| Compound | Space group | Case | Theory | Remark | Result |
|---|---|---|---|---|---|
| LaPtGeSi | Cmcm, #63 | - | PET-OMat-S (machine-learned potential) | - | lowest optical phonon at the zone centre (negative if imaginary) 53.03 cm⁻¹ |
| Pd8Tl | I4/mmm, #139 | - | GFN1-xTB (tight binding) | - | lowest optical phonon at the zone centre (negative if imaginary) 66.73 cm⁻¹ |
| Mg2MnSe3 | Imm2, #44 | - | PET-OMat-S (machine-learned potential) | - | lowest optical phonon at the zone centre (negative if imaginary) 58.83 cm⁻¹ |
| Fe14AlGe | Cmmm | - | DFT-PBEsol | - | lowest optical phonon at the zone centre (negative if imaginary) 89.19 cm⁻¹ |
| Y2HfIr3 | P4/mmm, #123 | - | PET-MAD-S 1.6 (machine-learned potential) | - | lowest optical phonon at the zone centre (negative if imaginary) 49.58 cm⁻¹ |
| Fe3SnSe2 | P63/mmc, #194 | - | r2SCAN+rVV10 | - | lowest optical phonon at the zone centre (negative if imaginary) -69.29 cm⁻¹ |
| Ta5Mo | P-3m1, #164 | - | MACE-MPA-0 (machine-learned potential) | - | lowest optical phonon at the zone centre (negative if imaginary) 99.11 cm⁻¹ |
| Zr4ZnCdC | P-1, #2 | - | MACE-MPA-0 (machine-learned potential) | - | lowest optical phonon at the zone centre (negative if imaginary) 45.24 cm⁻¹ |
| Lu3NbO7 | Cmcm, #63 | at the lattice parameters of La3NbO7 | DFT-PBEsol | - | lowest optical phonon at the zone centre (negative if imaginary) -127.6 cm⁻¹; mean electronic relative permittivity 5.047; long-wavelength refractive index (mean over directions) 2.247 |
| Pd4Mn5 | Immm, #71 | - | DFT-PBEsol | not the ground state | lowest optical phonon at the zone centre (negative if imaginary) 62.75 cm⁻¹ |
| Au2Cu3NiGa2 | Amm2, #38 | - | MACE-MPA-0 (machine-learned potential) | - | lowest optical phonon at the zone centre (negative if imaginary) 32.27 cm⁻¹ |
| Ba6Cu5O15 | R32, #155 | - | SevenNet-0 (machine-learned potential) | - | lowest optical phonon at the zone centre (negative if imaginary) 26.71 cm⁻¹ |
| TaSi6CGe6 | R3m | - | MACE-MPA-0 (machine-learned potential) | - | lowest optical phonon at the zone centre (negative if imaginary) 31.15 cm⁻¹ |
| LiZn2AlSe4 | I-4 | - | DFT-PBEsol | - | lowest optical phonon at the zone centre (negative if imaginary) 70.48 cm⁻¹; mean electronic relative permittivity 6.193; long-wavelength refractive index (mean over directions) 2.489 |
| AuSnSb | F-43m | - | DFT (LDA) | - | lowest optical phonon at the zone centre (negative if imaginary) 95.87 cm⁻¹ |
| Zn2Al2SiGeO8F2 | C2 | - | SevenNet-0+D3(BJ) (machine-learned potential) | - | lowest optical phonon at the zone centre (negative if imaginary) -43.80 cm⁻¹ |
| β-uranium disilicide | P6/mmm, #191 | ε_biax = +1% in the (10-10) plane | DFT (r2SCAN) | - | lowest optical phonon at the zone centre (negative if imaginary) 56.38 cm⁻¹ |
| Au2Mo2O7 | P-1 | - | PBE0-1/3 | - | lowest optical phonon at the zone centre (negative if imaginary) 35.55 cm⁻¹ |
| gray As | R-3m | -1.2% biaxial strain in the (0001) plane | DFT (LDA) | - | lowest optical phonon at the zone centre (negative if imaginary) 176.7 cm⁻¹ |
| lanthanum fluoroselenide | P63/mmc, #194 | +2% biaxial strain in (0001), no Poisson relaxation | DFT-PBEsol | - | lowest optical phonon at the zone centre (negative if imaginary) 73.11 cm⁻¹; mean electronic relative permittivity 6.464; long-wavelength refractive index (mean over directions) 2.542 |
| MgCu2HfTe4 | I-42m, #121 | - | PET-OMat-S+D3(BJ) (machine-learned potential) | - | lowest optical phonon at the zone centre (negative if imaginary) 35.44 cm⁻¹ |
| C4H5BrClN3 | P-1 | at 0.5 GPa | r2SCAN+D3(BJ) | - | lowest optical phonon at the zone centre (negative if imaginary) 52.39 cm⁻¹ |
| AgSbS16F6 | C2/c, #15 | pressurized to 0.5 GPa | HSE06+D3(BJ) | - | lowest optical phonon at the zone centre (negative if imaginary) 27.65 cm⁻¹ |
| CuAg5 | Cmmm, #65 | - | EAM (force field) | - | lowest optical phonon at the zone centre (negative if imaginary) 96.86 cm⁻¹ |